Ag$_{2}$Cu$_{7}$(110) (Immm, #71), 8.4-Å-thick slab by r2SCAN-L => electronic density of states near the Fermi level (within about 0.2 eV) 0.290 states/eV per atom
K3Na2I5 (Immm), (010) surface, 13.7 Å film by DFT (r2SCAN) => specific surface energy 0.10 J m-2
La3As2S (Immm), (100) surface, 8.5 Å film by DFT (LDA) => workfunction 3.16 eV
FePt$_{4}$(110) (I4/m, #87), 13.0-Å-thick slab by HISS (remark: doubtful: the cells may be in different spin or electronic states, so their differences needn't come from the stated change) => net spin moment 1.10 μ_B/atom
MgGa2SiAs4 (I-42m) by hybrid DFT (HSE06) => computed electronic band gap 1.58 eV
ZrCuGaGe (P4/nmm, #129), lithium replacing copper, substitution level 1/8 by DFT (r2SCAN) => energy of substitution -0.14 eV
Sc$_{2}$ZrCo$_{3}$ (P4/mmm, #123) by DFT-PBEsol => electronic density of states near the Fermi level (within about 0.4 eV) 0.638 states/eV per atom, degree of spin polarisation around E$_{F}$ 13.66 %, VRH shear modulus G 59.08 GPa, Young's modulus E in the Hill approximation 154.0 GPa, elastic tensor component C$_{11}$ 224.2 GPa, elastic tensor component C$_{12}$ 93.31 GPa
Zr2PtGe2 (C2/m) by vdW-DF-cx => electronic density of states near the Fermi level (within about 0.2 eV) 0.469 states/eV per atom
FeN$_{4}$(110) (P$\bar{1}$, #2), 3.6-Å-thick slab by DFT-PBEsol => workfunction 5.08 eV
Pb$_{2}$Ta$_{2}$O$_{7}$ (C2/m, #12) by DFT-PBEsol => directionally averaged hole effective mass (harmonic mean) 0.739 mₑ
MgIrAgIn(110) (F$\bar{4}$3m, #216), 6.8-Å-thick slab by PET-OMAD-S (machine-learned potential) => specific surface energy 1.08 J m-2
Nb8AsP7 (Amm2), S substituting for P (site 4 of 5), 1 in 14 by DFT-PBEsol => electronic density of states near the Fermi level (within about 0.4 eV) 0.281 states/eV per atom